Task: estimate the DFT (LDA) result for KRbS (#62).
Answer: electron effective mass m* 0.28 m₀

Q: What does DFT (LDA) give for a sheet of Pb4Se3Te (remark: doubtful)?
A: The electron effective mass m* is 0.12 m₀.